According to ωB97M-V//ωB97X-D3(BJ), the gas-phase ion-pair formation e⁻ + Ir(EtCp)(C2H4) → Ir(EtCp)⁻ + C2H4⁺ + e⁻ (remark: not checked against measurements) has a thermochemical threshold energy at 0 K of 12.11 eV. At the DD-r2SCAN level, O_N–Y_Al in wurtzite aluminum nitride (#186) (ground-state structure at each charge state q) (remark: not checked against measurements) shows a lowest principal value of the elastic dipole (positive if it expands the crystal) (charge +1, Fermi level at the valence band top) of 11.5 eV, a middle principal value of the elastic dipole (positive if it expands the crystal) (charge +1, Fermi level at the valence band top) of 14.3 eV and a highest principal value of the elastic dipole (positive if it expands the crystal) (charge +1, Fermi level at the valence band top) of 18.2 eV.